Computed values

Compound  Space group  Case  Method  Remark  ²⁹Si isotropic hyperfine coupling constant [MHz]  ²⁹Si anisotropic hyperfine parameter b (with A∥ = a + 2b) [MHz]
quartz (SiO2)  P3221  (Mg_Si–H_i) defect complex, charge 0, spin 1/2, about C1 symmetry, nucleus: Si with 4 O at 1.61 Å, 1.61 Å from the atom with the most spin  PBEsol on HSE06 geometries  the isotropic part lacks core polarization  17.0  0.72
4H-SiC  P63mc  (F_i–O_i) defect complex, 4H polytype, charge 0, spin 1/2, about Cs symmetry, nucleus: Si with 1 O at 1.76 Å and 4 C at 1.83 to 2.22 Å, 2.22 Å from the atom with the most spin  hybrid DFT (HSE06)  this charge is never the stable one; the isotropic part lacks core polarization  23.5  -1.83
β-Si3N4  -  (P_Si–H_i) defect complex, charge -1, spin 1/2, about C1 symmetry, nucleus: Si with 4 N at 1.73 to 1.75 Å, 2.91 Å from the atom with the most spin  DD-PBE0 on HSE06 geometries  this charge is never the stable one; the isotropic part lacks core polarization  -27.3  -1.93
diamond cubic Si  Fd-3m  Y_Si center, charge 0, spin 1/2, about C1 symmetry, nucleus: Si with 4 Si at 2.35 to 2.36 Å, 5.33 Å from the atom with the most spin  hybrid DFT (HSE06)  sensitive to the k-mesh; the isotropic part lacks core polarization  -28.2  -3.53
zinc-blende SiGe  F-43m  interstitial F, an ordered alloy, charge 0, spin 1/2, about Cs symmetry, nucleus: Si with 4 Ge at 2.40 to 2.41 Å, 5.99 Å from the atom with the most spin, mean of 6 alike  DD-PBE0 on HSE06 geometries  this charge is never the stable one; the isotropic part lacks core polarization  -11.7  -0.52
Si2N2O  Cmc21  Al on Si's site next to a vacancy of N, charge +1, spin 1/2, about C1 symmetry, nucleus: Si with 1 O at 1.62 Å and 3 N at 1.71 to 1.75 Å, 2.89 Å from the atom with the most spin  r²SCAN on HSE06 geometries  this charge is never the stable one; not fully relaxed; the isotropic part lacks core polarization  -14.1  -1.34